crystal  space group  case  functional  remark  result
tetragonal Zn2CaGe2  I4/mmm  r2SCAN structure  r2SCAN + Boltzmann transport with a constant relaxation time  this method missed its lab check on Hall coefficients for a constant mean free path; a component's sign depends on the scattering that is assumed  ordinary R_H at 295 K (H ∥ a, low-field limit, negative if electron-like) 6.47 ×10⁻¹⁰ m³/C; initial slope dρ_H/dB of the ordinary Hall resistivity at 295 K for B ∥ c (negative if electron-like) 2.09 ×10⁻¹⁰ m³/C; directionally averaged low-field Hall coefficient R_0 at T = 295 K 5.01 ×10⁻¹⁰ m³/C
reaction CCCC* → 2 C2* on Al-terminated θ-CuAl2(001)  -  -  RPBE//rev-vdW-DF2  the surface itself rearranges  forward activation barrier from the adsorbed reactant 1.33 eV
wurtzite AlN with Er on 50% of the cation sites  -  stress-free, one quasi-random Al24Er24N48 cell  HSE06  -  c-axis longitudinal speed of sound under open-circuit conditions 5.75 km s⁻¹
the gas-phase ion-pair formation e⁻ + SnMe3Ph → SnMe3⁺ + Ph⁻ + e⁻  -  -  r2SCAN-D4//ωB97X-D3(BJ)  not checked against measurements  thermochemical reaction threshold ΔE(0 K) 8.64 eV
TiN(100) (clean surface)  -  reaction MoCl5 → MoCl4* + Cl* at a full inhibitor layer of pyrrole (bound by pyrrole → C4H4N* + ½ H2; 3.9 per nm²), less one molecule per cell,, 1.78 nm² cell, gas at 10 Pa  transition-state theory on optB88-vdW//r2SCAN+rVV10  not checked against measurements; from a constrained structure, not a true saddle; the inhibitors move aside, over an unknown barrier; the product can fall back, so it assumes a further step that takes 1 s; with estimated vibrations  log10 of the site-normalized net reaction rate in s⁻¹ at 250 °C, with competing channels neglected 4.0; log10 of the site-normalized net reaction rate in s⁻¹ at 400 °C, with competing channels neglected 3.4; log10 of the site-normalized net reaction rate in s⁻¹ at 550 °C, with competing channels neglected 2.4
SiO2 on Si(001) (model 2)  -  O atom (bonded to 2 Si at 1.62 to 1.64 Å with an angle of 137°; 2.7 Å from the defect's centre; 0.6 Å into the amorphous SiO2 from the interface) at interstitial H (charge +1; 1.9 Å into the Si from the interface) in a stack  PBEsol ΔSCF on HSE06 geometries  atoms' shifts narrowly missed their lab check; one small model of the interface  O 1s BE shift (reference: mean peak position inside the amorphous SiO2, defect absent) -0.09 eV; O 1s ΔBE (initial-state part, ref. mean BE inside a-SiO2 without the defect) 1.00 eV; core-hole relaxation contribution to the O 1s chemical shift vs. the defect-free a-SiO2 interior average -1.09 eV
hexagonal Ru (ruthenium)  P6_3/mmc  F hopping between interstitial positions, at the highest saddle for diffusion in three dimensions, F next to 3 Ru  r2SCAN  -  closest F-Ru contact 1.93 Å; distance between the F atom and the closest Ru site of the perfect lattice 1.56 Å; fluorine hopping distance 1.59 Å
dipolar dissociation (DD) channel e⁻ + AlBrI2 → I⁻ + [AlBrI]⁺ + e⁻ (gas phase)  -  -  CCSD(T)//ωB97X-D3(BJ)  not checked against measurements  thermochemical reaction threshold ΔE(0 K) 7.74 eV
gaseous NbO(NH2)  -  name: amidooxoniobium  ωB97M-V//ωB97X-D3(BJ)  -  positive-ion energy change on relaxing from the neutral's geometry -0.26 eV
heavily doped InGaZnO4 (R3m) in which 3.1×10²¹ tungsten atoms per cm³ replace 25% of the gallium atoms  -  crystal with Ga and Zn in separate layers, periodic array of neutral dopants, at the undoped r2SCAN lattice, site symmetry m, no spin-orbit coupling  LAK on r2SCAN geometries  not checked against measurements; another form is close in energy, and other methods may prefer it; its carriers are neither clearly free nor bound  net magnetisation per impurity atom 2.75 μ_B; local spin moment m_W 1.93 μ_B; magnetic moment on the ligands of W 0.19 μ_B
bismuth-doped SiGe (F-43m) with a dopant concentration of 8.7×10²⁰ atoms/cm³ (3.7% of the germanium replaced)  -  ordered alloy, periodic array of neutral dopants, at the undoped r2SCAN lattice, no spin-orbit coupling  HSE06 on r2SCAN geometries  not checked against measurements  E_F − E_C 0.267 eV
Li(allyl)(g) + e⁻ → Li(g) + allyl⁻(g)  -  -  B2GP-PLYP-D3(BJ)//ωB97X-D3(BJ)  not checked against measurements  thermochemical reaction threshold ΔE(0 K) 1.66 eV